DFT results

Formula  Space group  Functional  Result
Cu5Al  F-43m  r2SCAN meta-GGA  volumetric mass density 7.648 g/cm^3; average nearest-neighbor distance 2.501 Å; lattice parameter along the a axis 6.690 Å; average distance from the Al site to its 16 nearest neighbors 2.804 Å
Ti$_{4}$MoCu$_{3}$  P4/mmm  r2SCAN meta-GGA  DOS near E$_{F}$ (about ±0.2 eV) 0.783 states/eV per atom; spin polarisation of the electronic states near the Fermi level 0.12 %; largest atomic spin magnetic moment 0.791 μ_B
Ni$_{10}$SnSi  C2/m  r2SCAN meta-GGA  DOS near E$_{F}$ (about ±0.4 eV) 0.872 states/eV per atom; spin polarisation of the electronic states near the Fermi level -49.82 %; frequency of the highest optical mode at Γ in the computed cell 314.0 cm-1; largest atomic spin magnetic moment 0.510 μ_B; mixing energy relative to Ni$_{5}$Sn and Ni$_{5}$Si in the Cmmm structure 25.02 meV per atom
Pb2SnSTeSe  Imm2, #44  r2SCAN meta-GGA  mean atomic volume 29.9 A^3/atom